crystal  symmetry  case  method  work function Φ [eV]
hP16-WB₃(0001) surface  No. 194  outermost layer W, subsurface 3 B  r2SCAN meta-GGA  4.64